Simulation summary

decomposition of surface-bound MoI4 to surface-bound MoI3 and I on Mo(110) with 10.7 coadsorbed Si atoms per nm², 1.12 nm² cell by rev-vdW-DF2 (remark: this method missed its lab check on clean surfaces' barriers; an adsorbed state may be short-lived) -> activation energy (E_a) relative to the adsorbed reactant state 0.05 eV
bare Rh(111) surface, ordered monolayer of the amine C4H11N (R-NH2 → RNH2*, R = butyl), 5.36 molecules per nm², 1 per cell by r2SCAN+rVV10 on rev-vdW-DF2 geometries (remark: not checked against measurements) -> energy change per molecule on reaction of the gas with the uncoated surface (negative if energy is released) -1.33 eV, bare-substrate work function 5.25 eV
lone Rh adatom on stepped Ag(111) at the B step (triangular microfacet) by transition-state theory on PBEsol with r2SCAN+rVV10's prefactor (remark: the same calculation in r2SCAN+rVV10 missed its lab check on barriers; the adatom is metastable, as it's lower once it enters or rearranges the surface) -> ledge-diffusion hop rate per path along the step bottom at 25 °C 14000 s⁻¹, ledge-diffusion hop rate per path along the step bottom at 100 °C 610000 s⁻¹, ledge-diffusion hop rate per path along the step bottom at 250 °C 4.6e+07 s⁻¹, ledge-diffusion hop rate per path along the step bottom at 400 °C 5.1e+08 s⁻¹
solid Al2Mg(acac)4(OiPr)4, molecular crystal, space group Ccce, 2 formula units per primitive cell by PBE0-D4//rev-vdW-DF2 (remark: the same calculation in rev-vdW-DF2 missed its lab check on differences between like compounds; melting and decomposition are ignored; this method overstates metal-organics' vapor pressures, on average over tenfold) -> log10 VP (Pa, 25 °C) -6.5, log10 VP (Pa, 200 °C) 3.6, log10 VP (Pa, 250 °C) 5.3, log10 VP (Pa, 300 °C) 6.6, solid–vapour equilibrium temperature at 1 Torr 435 K
β-Si3N4(0001) with 6.0 NH2 and 6.0 NH per nm², band of the Si-N stretch of NH2 bonded to Hf and Si (4 modes per cell) at the reacting site after the step N-H* + Hf(OMe)4 → N-Hf(OMe)3* + MeOH, 1.5 nm² cell by r2SCAN+rVV10 (remark: such values missed their lab check in r2SCAN+rVV10; the product may have lower forms) -> ω_harm (intensity-weighted mean) 822 cm-1, ν̃_harm with H replaced by ²H 801 cm-1
α-quartz SiO2 in P3_221, Zr-for-Si substitution complexed with an O self-interstitial, net spin 1 μB at charge -1 and 0 μB at charge -2, in a metastable form at charge -1 by HISS (remark: this method missed its lab check) -> E(-/2-) - E_VBM 4.81 eV, E_CBM - E(-/2-) 4.17 eV
cleavage of Al(C2H5)Br2* into Al(C2H5)Br* + Br* on a D0₂₃ ZrAl3(110) slab terminated by Al by rev-vdW-DF2 (remark: this method missed its lab check) -> activation energy (E_a) relative to the adsorbed reactant state 0.03 eV, transition-state level on the energy profile, with the gas-phase reactant as zero -2.07 eV
clean (10-10) surface of wurtzite ZnO, C atom (in C2H6Al; bonded to 3 H and Al) of the adsorbed product of the step AlMe3 → AlMe2* + Me*, coverage 0.75 per nm² by HSE06 ΔSCF on r2SCAN+rVV10 geometries (remark: its lab check passed, but had no case like this; the product may have lower forms) -> C 1s binding energy (referenced to the vacuum level of the adsorbate-free surface, calibrated to one measured line) 288.71 eV
β-Ga2O3, Ti-for-Ga substitution complexed with a Ga vacancy, in its lowest form at each charge by DD-r2SCAN (remark: not checked against measurements) -> relaxation volume in charge state 0 -3.1 Å^3
Al vacancy near the interface of SiO2 on polar Al0.25Ga0.75N surfaces, 0.6 Å into the Al0.25Ga0.75N from interface 1, the metal face, (0001), of Al0.25Ga0.75N against SiO2, at a site bonded to 3 N + 1 O, Fermi level at the VBM of Al0.25Ga0.75N, against fcc Al by DFT-HSE06 (remark: one site in one model; the defect moves or rebonds away from this site; includes a wider rearrangement of the stack; a hybrid's energy for a metal is a doubtful reference; not checked against measurements) -> E_f (q = +4) 2.97 eV
C2H6(a) → C2H5(a) + H(a) on RuAl(110)-Al/Ru by rev-vdW-DF2 (remark: not checked against measurements) -> Δ_rE for separately adsorbed species -0.21 eV
2H-AlN, Ge-for-Al substitution complexed with a Zn-for-Al substitution, charge -1, spin 1/2, about C1 symmetry, nucleus: Al with 4 N at 1.84 to 1.90 Å, 3.21 Å from the atom with the most spin by DD-PBE0 on HSE06 geometries (remark: this charge is never the stable one; the isotropic part lacks core polarization) -> ²⁷Al Fermi contact coupling A_iso 22.6 MHz, b(²⁷Al) = (A_∥ − A_iso)/2 2.14 MHz
bond-breaking step P(CH3)3* → P(CH3)2* + CH3* on η2-CuAl(001) (b < c < a) terminated in Al/Cu by RPBE//rev-vdW-DF2 -> activation energy (E_a) relative to the adsorbed reactant state 1.86 eV, transition-state level on the energy profile, with the gas-phase reactant as zero 1.24 eV
amorphous Ga-Zn-O with Ga:Zn = 1:1, O atom (bonded to 1 Ga and 2 Zn; 3.57 Å from the defect) at an O vacancy holding one H (charge +1; as H on metal; the missing O was bonded to 2 Ga and 1 Zn; nearest metals Ga at 1.5 Å, Ga at 2.1 Å, Zn at 2.3 Å, Ga at 3.3 Å and Ga at 3.4 Å) by HSE06 on r2SCAN geometries (remark: such values missed their lab check; a learned potential made the glass) -> C_Q(¹⁷O) 5.38 MHz
In2O3 in the amorphous phase, In atom (bonded to 5 O; 3.03 Å from the defect) at an O vacancy with one H 2.1 Å away (charge -1; as H on metal; the missing O was bonded to 3 In; the metals nearest to the vacant site are In at 1.6 Å, In at 1.8 Å, In at 2.1 Å, In at 3.6 Å and In at 3.8 Å) by LAK on r2SCAN geometries (remark: such values missed their lab check, which had only other elements; a learned potential made the glass; it may ionize in a larger cell; metals trap two of the electrons, and in HSE06 such forms are almost never as stable as charge +1) -> C_Q(¹¹⁵In) -190 MHz
clean InP(111)A-(2×2) surface, neutral Zn atom on In's site, 1.80 nm² cell by r2SCAN+rVV10 (remark: a carrier lies partly on the slab's underside) -> mean Zn–host bond length ⟨d⟩ at a site in the outermost atomic layer 2.33 angstrom, average Zn–host bond length for Zn in the third atomic layer 2.40 angstrom, mean length of the Zn atom's bonds to the host in the fifth atomic layer 2.39 angstrom
cubic Mo-Al compound Mo3Al in Pm-3n, vacancy-assisted Zr migration, on Mo's site, paired with a vacancy of Mo by DFT-r2SCAN -> QTAIM (Bader) net atomic charge of Zr at the saddle point 1.07 e, transition-state zirconium magnetic moment 0 μB, transition-state relaxation volume 5.9 Å^3, nearest zirconium-molybdenum distance at the transition state 2.54 angstrom, nearest zirconium-aluminum distance at the transition state 2.77 angstrom
bare rutile SnO2(110), band of the Sn-Cl stretch of Cl bonded to Sn (one mode per cell) at the reacting site after the step MoO2Cl2 → MoO2Cl* + Cl*, 1.3 nm² cell by rev-vdW-DF2 (remark: not checked against measurements; the product may have lower forms; less sure, as it couples to atoms that were held) -> absolute IR intensity A per cell (E-field perpendicular to the surface) 14 km/mol
B3 AlSb, Cu interstitial, charge +1, no free-carrier scattering, 1e20 defects/cm³ by r2SCAN + T-matrix and Boltzmann transport (remark: this method missed its lab check on dopants that give free carriers; the defect's scattering is probably a little low) -> 300 K lattice thermal conductivity with phonon MFPs boundary-limited to 20 nm 4.70 W m⁻¹ K⁻¹, 300 K lattice thermal conductivity with phonon MFPs boundary-limited to 100 nm 10.2 W m⁻¹ K⁻¹, 300 K lattice thermal conductivity with phonon MFPs boundary-limited to 1000 nm 19.4 W m⁻¹ K⁻¹
monoclinic HfO2, Sn-for-Hf substitution complexed with a Ti-for-Hf substitution, charge -1, spin 1/2, about C1 symmetry, nucleus: Ti with 7 O at 2.02 to 2.28 Å, part of the defect and with the most spin by DFT-HSE06 -> spin density integrated over the atom's Voronoi cell 0.904 electrons, N_s↑ − N_s↓ in the atom's PAW sphere 0.005 electrons, N_p↑ − N_p↓ in the atom's PAW sphere 0.007 electrons, atomic d spin population ρ_d (PAW sphere) 0.871 electrons
ZrCl4 on clean Nb(110), coverage 0.81 per nm², intact by r2SCAN+rVV10 (remark: partly dissociated, with a bond stretched by over 18%) -> min. d(Zr–Nb), adsorbate Zr to surface Nb 2.38 angstrom, min. d(Cl–Nb), adsorbate Cl to surface Nb 2.56 angstrom, largest change in Zr–Cl bond distance upon adsorption 0.503 angstrom
gas-phase protolysis Pt(CH3)(cod)Cl + HCl → Pt(cod)Cl2 + CH4, cod: 1,5-cyclooctadiene by ωB97X-D3(BJ) -> entropy of reaction at 298 K and 1 bar -14.6 J/(mol K), vibrational zero-point term in Δ_rH 7.7 kJ/mol
Ni(CH3CH(CH2)NC(CH3)NCH(CH3)CH3)(iPr-amd) adsorbed on Ni/Si-terminated NiSi(010) (axes b < a < c), iPr-amd: N,N'-diisopropylacetamidinate by optB88-vdW//rev-vdW-DF2 (remark: the same calculation in rev-vdW-DF2 missed its lab check; the surface itself rearranges; some starts fell apart, so it may be short-lived) -> energy of formation from Ni(s), CH4(g), NH3(g) and H2(g) 9.90 eV
4H-SiC, As-for-Si substitution complexed with a F-for-C substitution, 4H polytype, charge +1, spin 1/2, on the hexagonal site of Si and the quasi-cubic site of C, about C1 symmetry, nucleus: Si with 4 C at 1.88 to 1.90 Å, 2.96 Å from the atom with the most spin by DD-PBE0 on HSE06 geometries -> spin density integrated over the atom's Voronoi cell 0.026 electrons